Simulation summary

## the aqueous cleavage of the Si-N bond of Si(OH)3-NHSi(CH3)3 (a cluster model of SiCN) by water (helped by H3PO4), 3 further explicit waters, etchant at 1 mol/L, associative path
ωB97M-V/SMD//B3LYP-D4 results
remark: this method missed its lab check
Gibbs energy of the reactant complex relative to the separated reactants (25 °C): -1.8 kJ/mol
Gibbs energy of the first transition state relative to the separated reactants (Si-O forms, 25 °C): 26.5 kJ/mol
Gibbs energy of the first intermediate relative to the separated reactants (adduct, 25 °C): 23.1 kJ/mol
Gibbs energy of the second intermediate relative to the separated reactants (adduct, 25 °C): 17.4 kJ/mol
Gibbs energy of the third transition state relative to the separated reactants (Si-N breaks, 25 °C): 29.2 kJ/mol
Gibbs energy of the product complex relative to the separated reactants (25 °C): -59.1 kJ/mol

## 4H-SiC, S dopant on a C site neighboring a S dopant on a C site, 4H structure, net charge 0, Cs-symmetric geometry
RPBE at r²SCAN's lattice results
mean distance from S to 3 Si neighbours (for the defect's S): 2.171 Å

## BN (F-43m), Si on B's site next to interstitial H, charge +1, spin 1/2, about C3v symmetry, nucleus: N with 4 B at 1.53 to 1.57 Å, 3.13 Å from the atom with the most spin, mean of 3 alike
PBEsol on HSE06 geometries results
remark: this charge is never the stable one
isotropic ¹⁴N hyperfine coupling a: 6.76 MHz
axial ¹⁴N hyperfine coupling b (A∥ = a + 2b): 0.57 MHz
quadrupole coupling eQVzz/h of ¹⁴N: -0.16 MHz
net spin on the atom (in its Voronoi cell): 0.009 electrons

## (101)-oriented alpha-cristobalite SiO₂ with 4.9 Q3 Si-OH surface sites per nm², band of the O-H stretch of OH bonded to Hf and Si (one mode per cell) at the reacting site before the step Hf-O-H* + SiMe3(NMe2) → Hf-O-SiMe3* + HNMe2 (earlier: HfCl4 binds at O-H and loses Cl as HCl, then H2O replaces the grafted group's Cl with OH, releasing HCl (three times)), 1.6 nm² per periodic cell
PBEsol results
mean length of the stretching bonds: 0.982 Å

## Al₈SbAs₇ (F-43m), Be dopant on an Al site, ordered-alloy host, Wyckoff position 16e, coordinated by 3 As and 1 Sb (mean bond length 2.49 Å)
DD-RSH-CAM results
remark: this method missed its lab check
highest stable charge: 0.00 e
lowest stable charge: -1 e

## gaseous Ti(OMe)4(AsH3), name: (arsine)tetramethoxotitanium
r²SCAN-D4//ωB97X-D3(BJ) results
remark: not checked against measurements
vertical ionization energy: 8.64 eV
adiabatic ionization energy (the cation is in loosely held pieces): 7.16 eV
adiabatic electron affinity (the anion is in loosely held pieces): 0.17 eV
anion vertical detachment energy (the anion is in loosely held pieces): 0.89 eV

## reaction Al(iPr-amd)(C2H5)* → Al(iPr-amd)* + C2H5* on Al-terminated Ni2Al3(10-11), iPr-amd: N,N'-diisopropylacetamidinate
rev-vdW-DF2 results
remark: this method puts whole depositions too far uphill
reaction energy (each species adsorbed separately): 0.26 eV

## zircon-type ZrSiO₄, Ta interstitial
r2SCAN results
remark: this charge state isn't settled
distance from the Ta atom to its nearest neighbour, O (charge +5): 1.81 Å
distance from the Ta atom to its nearest neighbour, O (charge +4): 1.96 Å
distance from the Ta atom to its nearest neighbour, O (charge +3): 2.01 Å
distance from the Ta atom to its nearest neighbour, O (charge +2): 2.09 Å
distance from the Ta atom to its nearest neighbour, O (charge +1): 2.14 Å
distance from the Ta atom to its nearest neighbour, O (charge 0): 2.18 Å

## monoclinic (P21/c) Hf0.25Zr0.75O2 with Y on 6.25% of the cation sites and compensating vacancies on 1.56% of the O sites, stress-free, one quasi-random Zr23Hf7Y2O63 cell
PBEsol results
remark: not checked against measurements
energy relative to the polar Pca21 phase: -45.9 meV per formula unit

## FeF₃(01-12) at its fivefold site, reaction Fe* + 3 F* + CH4(g) → Fe vacancy + FeF2(CH3)(g) + HF(g) at a top Fe atom (originally bonded to 5 F), 1.33 nm² slab cell
RPBE//r²SCAN+rVV10 results
remark: r2SCAN+rVV10 missed its lab check on which materials etch
overall reaction energy per atom removed: 3.44 eV

## amorphous Si2N2O with 1.7 NH2, 3.4 OH and 3.4 NH per nm², etch step (*NH)2(*O)Si(OH) + HCl(g) → (*NH)2SiCl(OH) + *OH (HCl breaking the Si-O back bond), at the Si that starts bonded to O at 1.62, O at 1.66, N at 1.70 and N at 1.73 Å, whose 1.66 Å bond breaks, 1.18 nm² cell
r²SCAN+rVV10 results
remark: one patch of a glass that a learned potential made; one site of one small amorphous model; the saddle covers only a later part of the step; the surface is metastable, as it has a lower form
Si-Cl distance at the transition state (a bond that the reaction forms): 2.37 Å
O-H distance at the transition state (a bond that the reaction forms): 0.98 Å
Cl-H distance at the transition state (a bond that the reaction breaks): 2.64 Å
Si-O distance at the transition state (a bond that the reaction breaks): 2.17 Å

## Ti2CN (I41/amd), Na migration by the vacancy mechanism, an ordered alloy, on Ti's site, paired with a vacancy of Ti
optB86b-vdW on r²SCAN geometries results
remark: the same calculation in r2SCAN missed its lab check; diffusion in real samples may be far faster
activation energy of diffusion with equilibrium vacancies (against bulk Ti): 10.05 eV